{"compound": "C5H4O2N4", "space_group": "P-1", "method": "r²SCAN+rVV10", "elastic stiffness constant C11 [GPa]": 72.7, "elastic stiffness constant C12 [GPa]": 7.1, "elastic stiffness constant C13 [GPa]": 16.9, "elastic stiffness constant C22 [GPa]": 24.6, "elastic stiffness constant C23 [GPa]": 10.9, "elastic stiffness constant C33 [GPa]": 69.9}
{"compound": "Cs2LiScCl6", "space_group": "R-3m", "method": "r²SCAN+rVV10", "elastic stiffness constant C11 [GPa]": 43.6, "elastic stiffness constant C12 [GPa]": 14.5, "elastic stiffness constant C13 [GPa]": 12.7, "elastic stiffness constant C33 [GPa]": 51.2, "elastic stiffness constant C44 [GPa]": 12.4, "elastic stiffness constant C14 [GPa]": 0.5}
{"compound": "tetragonal Gd2Be2GeO7", "space_group": "P-421m", "method": "DFT (r2SCAN)", "elastic stiffness constant C11 [GPa]": 287, "elastic stiffness constant C12 [GPa]": 124, "elastic stiffness constant C13 [GPa]": 94.3, "elastic stiffness constant C33 [GPa]": 274, "elastic stiffness constant C44 [GPa]": 76.7, "elastic stiffness constant C66 [GPa]": 99.2}
{"compound": "Cu2SiTe3", "space_group": "Cc", "method": "r²SCAN+rVV10", "elastic stiffness constant C11 [GPa]": 110, "elastic stiffness constant C12 [GPa]": 41.2, "elastic stiffness constant C13 [GPa]": 35.2, "elastic stiffness constant C22 [GPa]": 110, "elastic stiffness constant C23 [GPa]": 36.3, "elastic stiffness constant C33 [GPa]": 109}